DFT results

At the transition-state theory on ωB97M-V//r2SCAN+rVV10 level, the reaction O-H* + Hf(OiPr)4 → O-Hf(OiPr)3* + iPrOH (Hf(OiPr)4 = tetraisopropoxohafnium) at a full inhibitor layer of (dimethylamino)trimethylsilane (bound by SiMe3(NMe2) + H* → SiC3H9* + C2H7N; 2.8 per nm²), less one molecule per cell, on amorphous SiO2 with 4.1 OH/nm² (in-plane cell area 1.45 nm², pressure of the gas 10 Pa) (remark: not checked against measurements; crowded by its periodic images; from a constrained structure, not a true saddle; one patch of a glass that a learned potential made; the slab has a lower form; with estimated vibrations) shows an Arrhenius activation energy of the surface reaction starting from the adsorbed state at 250 °C of 0.05 eV and a log10 of the rate constant from the adsorbed state in s⁻¹ at 250 °C of 10.3.